Simulation summary

Formula, Symmetry, Case, Method, Surface energy of the most stable (100) termination in the Ge-rich limit [J m⁻²]
Ir4Ho3Sr2Ge10, No. 127, "face: (1 0 0), rich: Ge", r²SCAN, 0.99